crystal	space group	theory	remark	E<sub>mix</sub> (ref. SnSe and PbSe, both Pnma) [meV/atom]
monoclinic SnPb<sub>3</sub>Se<sub>4</sub>	Cm, No. 8	vdW-DF2	doubtful: it includes the strain energy of another functional's geometry	-2.645
monoclinic Sn<sub>5</sub>Pb<sub>3</sub>Se<sub>8</sub>	Cm, No. 8	r2SCAN-L	doubtful: it includes the strain energy of another functional's geometry	8.590